Calculated properties

chalcopyrite copper gallium ditelluride / r2SCAN+rVV10 / calculated Kane energy E_P of the lowest direct interband transition 3.16 eV
LiHoCu2Cl6 (#31) / r²SCAN / high-frequency dielectric constant ε_∞ 3.29 / frequency of the lowest-lying optic mode at the zone centre 36 cm-1 / highest phonon frequency at Γ with the non-analytical term correction 425 cm-1 / mean infrared-active phonon frequency 117 cm-1
Ca2Cd3 (#127) / PBE / magnetic moment per atom 0.0 Bohr magnetons per atom
FeP3 (#62) / r²SCAN / magnetic moment per atom 0.0 Bohr magnetons per atom